DFT results

| Formula | Space group | System | Method | Remark | Result | experimental value |
|---|---|---|---|---|---|---|
| Na2AuCoO4 | Pm, No. 6 | under 4 GPa pressure | GGA-PBEsol | - | largest spin moment on one atom 1.474 μB | - |
| Eu2H3Cl | P-3m1, No. 164 | - | HISS | - | largest spin moment on one atom 6.812 μB | - |
| Ag2ReCl6 | Fm-3m | - | GGA-PBEsol | - | largest spin moment on one atom 2.233 μB | - |
| Na2BiFeO4 | P2/m | - | HSE | - | largest spin moment on one atom 4.163 μB | - |
| NaNiF3 | Pm-3m, No. 221 | - | LAK | - | largest spin moment on one atom 1.715 μB | NaNiF3 (orthorhombic, Pnma): ordered moment = 2 μB (for Ni, 4.2 K) |
| weberite-type Gd3NbO7 | C2221, No. 20 | applied [010]–[100] shear of +1.5% | HSE | - | largest spin moment on one atom 6.845 μB | - |
| Cr3GaTiSe8 | R3m, No. 160 | 120° spin structure | GGA-PBEsol | - | largest spin moment on one atom 2.673 μB; energy relative to the parallel start 29.47 meV per Cr atom | - |
| rutile VO2 | P42/mnm | spins up-down-up-down | LDA (VWN) | doubtful | largest spin moment on one atom 0.000 μB | - |
| Li2MnCl4 | I-42m, No. 121 | spin-parallel state | r²SCAN | - | largest spin moment on one atom 4.278 μB | - |
| antifluorite K2ReCl6 | Fm-3m | - | r²SCAN | not the ground state | largest spin moment on one atom 2.487 μB; median energy of the optical transitions 9.159 eV | ordered moment = 2.6 μB (for Re, 4.2 K) |
| Yb2Eu2Bi2O | I4/mmm, No. 139 | - | HSE | 4f moments left out | largest spin moment on one atom 6.723 μB | - |
| RhFeNi2O6 | R3, No. 146 | R3 chemical order, 75% hetero-pairs | HSE | doubtful: the run may have ended in a false, metastable or unconverged electronic or spin state | largest spin moment on one atom 3.995 μB | - |